compound & case & theory & remark & result \\
\hline
gas-phase addition MoO2(acac)2 + BH3 → MoH(O)(BH2O)(acac)2 & acac: acetylacetonate & PBE0-D3(BJ)//ωB97X-D3(BJ) & not checked against measurements & transition-state enthalpy at 298 K (relative to the separated reactants, singlet path, step 2 of 2) -45.2 kJ/mol \\
pristine Si0.5Ge0.5(100) with buckled dimers in a p(2×2) arrangement & C atom (bonded to 2 C and N) of intact adsorbed aniline, surface concentration Γ = 0.82 nm⁻² & r²SCAN ΔSCF on r²SCAN+rVV10 geometries & one random arrangement of the alloy; less sure, as electrons probably drifted into a level that the hole pulls down & core-level C 1s binding energy (from the vacuum level of the adsorbate-free surface, calibrated to one measured line) 291.34 eV \\